Calculated properties

Within DFT-PBEsol, Mg3BN3 (P63/mmc) (+0.5% biaxial strain in the (11-20) plane) is found to have a calculated E_gap of 1.29 eV.
γ-TiCu (P4/nmm, tetragonal) (+2.4% equibiaxial strain in (100), other strain components zero) was studied in DFT-HSE06, where its lowest optical-branch frequency at the BZ center (negative for an imaginary mode) equals 167.7 cm⁻¹.